Simulation summary

| crystal | symmetry | system | method | surface energy [J/m2] |
|---|---|---|---|---|
| Na8Tl7Ni8GeF48 | C2 | (001) surface | r2SCAN meta-GGA | 0.28 |
| KTiIO6 | P312 | (0001) surface | r2SCAN meta-GGA | 0.36 |
| Ir<sub>2</sub>Hf<sub>3</sub>Y(1 0 2) surface | Pmc2<sub>1</sub> | - | r2SCAN meta-GGA | 1.81 |
| Cu8In7AlSe8S8 | C2 | (021) surface | r2SCAN meta-GGA | 0.46 |